Calculated properties

We ran PBE+D3(BJ) on the (110) facet of ordered Cs0.5Rb0.5Cl (space group No. 123) (10.1 Å thick film) and found that its valence band maximum below the vacuum level is 5.76 eV. When a nanosheet of GeSb2Se4 (space group No. 160) (thickness 1 layer) is calculated with r2SCAN+rVV10 (remark: doubtful), the valence band maximum below the vacuum level is 5.82 eV.